Within r2SCAN+rVV10, an isolated W adatom on Cu(100) whose top layer contains Si at a fraction of 1/4 (remark: not checked against measurements; the adatom is metastable, as it's lower once it enters or rearranges the surface; functionals disagree on its spin; the added element's arrangement is assumed) is found to have a ΔE_hop, easy direction of 1.177 eV and an adatom–surface atom exchange barrier, E_ex of 0.061 eV.
an isolated Ru adatom on Mo(110) whose top layer contains Zr at a fraction of 1/4 was studied in DFT-PBEsol (remark: not checked against measurements; the added element's arrangement is assumed), where its ΔE_hop, easy direction equals 1.512 eV.